First-principles data

formula & space group & case & functional & remark & result \\
\hline
Y3C2 & C2/m & - & r2SCAN, intrinsic part, bands filled at 300 K & without its moments & r2SCAN SHC 10 ħ/e S/cm; collinear spin Hall conductivity from r2SCAN with spins parallel to the spin current 26 ħ/e S/cm \\
AgAl2CuS4 & I-4, tetragonal & temperature: 300 & r2SCAN & - & phonon thermal conductivity along the c axis at 300 K from r2SCAN Boltzmann transport calculations 1.80 W/mK \\
AgAs2In3Te2 & P-4m2, tetragonal & temperature: 300 & Boltzmann equation in the hybrid HSE06 & - & avg. phonon linewidth/frequency (300 K, BTE, HSE06) 2.42 %; off-diagonal fraction κ_OD/κ_L at 300 K from phonon Boltzmann transport at the HSE06 level 2.42 % \\
Al5O12Sc3 & Ia-3d, cubic & - & Boltzmann equation in r2SCAN & - & coherence fraction κ_C/(κ_P + κ_C) at 300 K from r2SCAN BTE calculations 31.90 %; highest-to-lowest directional ratio of lattice thermal conductivity κ_l at 300 K obtained by solving the BTE with r2SCAN force constants 1.00; lattice contribution to the thermal conductivity along the least conducting axis at 300 K, calculated by solving the BTE with the r²SCAN functional 5.18 W/mK; average phonon broadening relative to mode frequency at 300 K from the BTE with the r2SCAN functional 2.56 %; isotropic average of the lattice thermal conductivity tensor at 300 K (Boltzmann transport, r2SCAN meta-GGA) 5.18 W/mK; mean phonon thermal conductivity κ_ph at 300 K and 20 nm grain size calculated with the r2SCAN functional 3.1 W/mK \\
FeIr7 & Fm-3m, cubic & elements: metals & r2SCAN & - & lowest antisite pair formation energy 0.50 eV \\
langasite-type Ga3O14Si2Sr3Ta & - & - & DD-RSH-CAM with spin-orbit coupling & - & computed band gap 7.76 eV \\
Sb3Sn & R-3m, rhombohedral & (10-11) face & r2SCAN+rVV10 & - & workfunction 4.34 eV \\
GeIn3O6 & R-3, rhombohedral & - & PBEsol & - & bulk resistivity at room temperature 19.2 μΩ·cm \\